[optB88-vdW on rev-vdW-DF2 geometries] hexagonal La2O3, clean (0001) surface, ordered monolayer of the carboxylic acid C13H26O2 (R-COOH → RCOO* + H*, R = dodecyl, H* on a surface anion), molecular coverage 4.99 nm⁻², 2 per periodic cell (remark: this kind of calculation missed its lab check; such changes were mostly too negative; includes a rearrangement of the surface): work function change upon coating (vacuum level shift, no band bending) = -0.42 eV
[r2SCAN+rVV10 on rev-vdW-DF2 geometries] uncoated MgO(100) substrate, ordered monolayer of the sulfonic acid C4H10O3S (R-SO3H → RSO3* + H*, R = butyl, H* on a surface anion), molecular coverage 4.55 nm⁻², 2 per periodic cell (remark: this kind of calculation missed its lab check; such changes were mostly too negative): work function change upon coating (vacuum level shift, no band bending) = 1.47 eV
[BEEF-vdW on rev-vdW-DF2 geometries] bare Ir(111), ordered monolayer of the phosphonic acid C11H25O3P (R-PO(OH)2 → RPO3H* + ½ H2, R = undecyl), 4.49 molecules per nm², 2 per cell (remark: this kind of calculation missed its lab check; such changes were mostly too negative): ΔWF upon coating = -1.95 eV
[rev-vdW-DF2] bare tetragonal SrTiO3(001), SrO-ended, ordered monolayer of the sulfonic acid C4H10O3S (R-SO3H → RSO3* + H*, R = butyl, H* on a surface anion), molecular coverage 4.95 nm⁻², 3 per periodic cell (remark: this kind of calculation missed its lab check; such changes were mostly too negative): work function change upon coating (vacuum level shift, no band bending) = 1.94 eV
[optB88-vdW on rev-vdW-DF2 geometries] bare rutile SnO2(110), ordered monolayer of the amine C8H19N (R-NH2 → RNH2*, R = octyl), 2.33 molecules per nm², 1 per cell (remark: this kind of calculation missed its lab check; sensitive to the slab's thickness; such changes were mostly too negative): work function change upon coating (vacuum level shift, no band bending) = -2.20 eV
[optB88-vdW on rev-vdW-DF2 geometries] uncoated NiAl(110) substrate, ordered monolayer of the phosphonic acid C10H6F17O3P (R-PO(OH)2 → RPO3* + H2, R = 1H,1H,2H,2H-perfluorodecyl), molecular coverage 3.46 nm⁻², 2 per periodic cell (remark: this kind of calculation missed its lab check; such changes were mostly too negative; noisy by about 0.05 eV): ΔWF upon coating = 0.22 eV
[BEEF-vdW on rev-vdW-DF2 geometries] bare monoclinic HfO2(001) substrate, ordered monolayer of the thiol C7H8S (R-SH → RS* + H*, R = benzyl, H* on a surface anion), molecular coverage 3.79 nm⁻², 2 per periodic cell (remark: this kind of calculation missed its lab check; such changes were mostly too negative; the surface may rebuild to a lower form): work function change upon coating (vacuum level shift, no band bending) = -1.16 eV
[rev-vdW-DF2] pristine (001) surface of β-Mo2N, ordered monolayer of the thiol C8H18S (R-SH → RS* + ½ H2, R = octyl), molecular coverage 3.69 nm⁻², 2 per periodic cell (remark: this kind of calculation missed its lab check; r2SCAN+rVV10's magnetism here may be an artefact; such changes were mostly too negative): ΔWF upon coating = -0.99 eV
[r2SCAN+rVV10 on rev-vdW-DF2 geometries] pristine α-Al2O3(1-102), ordered monolayer of the amine C10H6F17N (R-NH2 → RNH2*, R = 1H,1H,2H,2H-perfluorodecyl), molecular coverage 2.05 nm⁻², 1 per periodic cell (remark: this kind of calculation missed its lab check; such changes were mostly too negative): work function change upon coating (vacuum level shift, no band bending) = -0.73 eV
[r2SCAN+rVV10 on rev-vdW-DF2 geometries] uncoated rutile-phase TiO2(110), ordered monolayer of the thiol C6HF5S (R-SH → RS* + H*, R = pentafluorophenyl, H* on a surface anion), molecular coverage 3.49 nm⁻², 2 per periodic cell (remark: this kind of calculation missed its lab check; sensitive to the slab's thickness; such changes were mostly too negative; not every molecule is bonded to the surface; protons moved, so the layer isn't quite the equation's product): work function change upon coating (vacuum level shift, no band bending) = 0.70 eV
[rev-vdW-DF2] bare monoclinic ZrO2(001) substrate, ordered monolayer of the carboxylic acid C11H5F17O2 (R-COOH → RCOO* + H*, R = 1H,1H,2H,2H-perfluorodecyl, H* on a surface anion), molecular coverage 1.86 nm⁻², 1 per periodic cell (remark: this kind of calculation missed its lab check; such changes were mostly too negative; the surface may rebuild to a lower form; includes a rearrangement of the surface): work function change upon coating (vacuum level shift, no band bending) = -0.50 eV